DFT results

1. Gd-doped zinc-blende Ga0.75Sc0.25N (4.17% of cations replaced), stress-free, one quasi-random Ga34Sc12Gd2N48 cell: r²SCAN+rVV10 mean Bader charge of Ga 1.62 e, mean Bader charge of Sc 1.88 e, mean Bader charge of Gd 1.87 e, mean Bader charge of N -1.70 e
2. fcc Rh(111) with one adsorbed C atom per cell, 100 Å² surface cell: DFT (r2SCAN) mean Rh-C bond length between added atoms and the substrate 1.88 Å
3. orthorhombic nickel palladium telluride NiPdTe in Pnma, #62, r2SCAN structure, axes b < c < a: PBEsol + Boltzmann transport with a constant relaxation time (remark: the same calculation in r2SCAN missed its lab check on Hall coefficients for a constant mean free path) ordinary weak-field Hall coefficient at 295 K (negative if electron-like) (field along a) -0.520 ×10⁻¹⁰ m³/C, ordinary weak-field Hall coefficient at 295 K (negative if electron-like) (field along b) -2.33 ×10⁻¹⁰ m³/C, ordinary weak-field Hall coefficient at 295 K (negative if electron-like) (field along c) 4.26 ×10⁻¹⁰ m³/C, ordinary weak-field Hall coefficient at 295 K (negative if electron-like) (averaged over directions) 0.473 ×10⁻¹⁰ m³/C
4. methylated amorphous SiO2 (a model of SiOCH), with 2.8 Si-CH3 and 1.4 OH per nm², reaction C-H* + RuO4 → C-(RuO4·H)* at a full inhibitor layer of methanesulfonic acid (bound by MeSO3H + OH* → CH3SO3* + H2O; 0.7 per nm²), 1.45 nm² cell, gas at 10 Pa: transition-state theory on ωB97M-V//r²SCAN+rVV10 (remark: not checked against measurements; one patch of a glass that a learned potential made; the slab may have a lower form; with estimated vibrations) Arrhenius activation energy of the reaction from the adsorbed state (250 °C) 1.19 eV, log10 of the rate constant of the reaction from the adsorbed state in s⁻¹ (250 °C) 0.2, log10 of the reverse rate constant in s⁻¹ (250 °C) -12.2, log10 of the forward rate per site in s⁻¹, ignoring the reverse reaction (250 °C) -7.5